First-principles data

N2O adsorbed on Ru(0001) precovered with 1.3 PhEt per nm², 1.59 nm² cell, PhEt: ethylbenzene by rev-vdW-DF2 → net Bader charge on the adsorbate -1.26 e, work function change on adsorption 0.19 eV, highest harmonic wavenumber of the adsorbate 852 cm-1